Calculated properties

At the DFT (r2SCAN) level, a neutral Ba vacancy in BaSn2Ge2 (I4/mmm) (25-atom cell) shows a density of states within about 0.4 eV of the Fermi energy of 0.393 states/eV per atom.

According to DFT (PBEsol), orthorhombic CuSn4 (Ccce, orthorhombic) has a density of states within about 0.4 eV of the Fermi energy of 0.432 states/eV per atom.

At the hybrid DFT (HSE06) level, N substituting for S in TiS (P63/mmc) (1 in 18) shows a density of states within about 0.4 eV of the Fermi energy of 0.364 states/eV per atom.

At the hybrid DFT (HSE06) level, substitutional Zr on the Hf site in tetragonal ordered Hf0.5Ti0.5Al (P4/mmm, tetragonal) (on 1 of 8 sublattice sites) shows a density of states within about 0.4 eV of the Fermi energy of 0.558 states/eV per atom.

At the r2SCAN+rVV10 level, Ni3Sb2As2 (P21/c) shows a density of states within about 0.4 eV of the Fermi energy of 0.474 states/eV per atom.

At the DFT (PBEsol) level, the neutral Ta vacancy in hexagonal Ni3Ta (P6_3/mmc, hexagonal) (24-atom host supercell) shows a density of states within about 0.4 eV of the Fermi energy of 0.494 states/eV per atom.

According to r2SCAN+D3(BJ), substitutional Rb on the Ba site in tetragonal Ba2IrO4 (I4/mmm, tetragonal) (on 1 of 10 sublattice sites) has a density of states within about 0.4 eV of the Fermi energy of 0.480 states/eV per atom.

According to DFT (r2SCAN), rhombohedral GaRu3Sc4 (R-3m, rhombohedral) has a density of states within about 0.4 eV of the Fermi energy of 0.463 states/eV per atom.

At the hybrid DFT (HSE06) level, the neutral Si vacancy in tetragonal Nb4SiZn (P4/mcc, tetragonal) (24-atom host supercell) shows a density of states within about 0.4 eV of the Fermi energy of 0.597 states/eV per atom.

According to hybrid DFT (HSE06), tetragonal IrO4Ru (I4_1md, tetragonal) has a density of states within about 0.4 eV of the Fermi energy of 0.318 states/eV per atom, a G_VRH of 118.5 GPa, a Hill-averaged Young's modulus of 315.4 GPa, a frequency of the highest optical mode at Γ in the computed cell of 769.1 cm-1, a ν_H of 0.331 and a longitudinal wave speed c_L in a polycrystal of 6.993 km s⁻¹.

According to r2SCAN+rVV10, monoclinic AsB3NP (Cm, monoclinic) has a density of states within about 0.4 eV of the Fermi energy of 0.066 states/eV per atom.

According to DFT (PBEsol), substitutional Be on the Si site in cubic trivanadium silicide (on 1 of 8 sublattice sites) has a density of states within about 0.4 eV of the Fermi energy of 1.295 states/eV per atom.

At the rVV10 level, trigonal Pt3Te8Ti (P-3m1, trigonal) shows a density of states within about 0.4 eV of the Fermi energy of 0.578 states/eV per atom.

According to DFT (PBEsol), the neutral C vacancy (site 3 of 3) in monoclinic ordered Hf0.875Ti0.125C (C2/m, monoclinic) (32-atom host supercell) has a density of states within about 0.4 eV of the Fermi energy of 0.175 states/eV per atom.

At the DFT (r2SCAN) level, the neutral Cu vacancy (site 2 of 3) in monoclinic Cu9In2Mg (C2/m, monoclinic) (36-atom host supercell) shows a density of states within about 0.4 eV of the Fermi energy of 0.355 states/eV per atom.

According to HSEsol, substitutional Se on the O site in rutile ruthenium dioxide (on 1 of 16 sublattice sites) has a density of states within about 0.4 eV of the Fermi energy of 0.288 states/eV per atom.

According to OFR2, neutral H at an interstitial site in tetragonal Ni6RuZn (P4/mmm, tetragonal) (32-atom host supercell) has a density of states within about 0.4 eV of the Fermi energy of 1.321 states/eV per atom.

At the optB86b-vdW level, substitutional Mo on the In site in L12 InPt3 (Pm-3m, cubic) (on 1 of 8 sublattice sites) shows a density of states within about 0.4 eV of the Fermi energy of 0.607 states/eV per atom.

At the MS-PBEl level, hexagonal La3RhSn2Zn3 (P-62m, hexagonal) shows a density of states within about 0.4 eV of the Fermi energy of 0.430 states/eV per atom.

According to DFT (r2SCAN), orthorhombic Si4Y3 (Cmcm, orthorhombic) has a density of states within about 0.4 eV of the Fermi energy of 0.336 states/eV per atom.

According to mBEEF, substitutional Au on the Ni site in cubic CuNiP (F-43m, cubic) (on 1 of 8 sublattice sites) has a density of states within about 0.4 eV of the Fermi energy of 0.566 states/eV per atom.

At the hybrid DFT (HSE06) level, neutral interstitial As in tetragonal As2Cu4Sr (P4_2/mnm, tetragonal) (28-atom host supercell) shows a density of states within about 0.4 eV of the Fermi energy of 0.191 states/eV per atom.

According to BEEF-vdW, substitutional Te on the Se site (2-fold site) in a sheet of S2Se2SnW (8.33% Te-doped) has a density of states within about 0.4 eV of the Fermi energy of 0.381 states/eV per atom.

At the DFT (PBEsol) level, the neutral Rh vacancy in cubic CaO4Rh3 (Pm-3n, cubic) (32-atom host supercell) (remark: doubtful: the average over energy may be far from the value at the Fermi level itself, and can even change the other way) shows a density of states within about 0.4 eV of the Fermi energy of 0.801 states/eV per atom.